{"compound": "orthorhombic BaSrZr2O6 (barium strontium zirconium oxide)", "space_group": "Pmm2, orthorhombic", "system": "(001) plane strained biaxially by -1.5%", "method": "DFT (PBEsol)", "remark": "doubtful", "direction-averaged hole mass m_h (harmonic mean) [m₀]": 1.305}
{"compound": "BiSb7", "space_group": "R3m", "method": "DFT (LDA)", "compression modulus [GPa]": 47}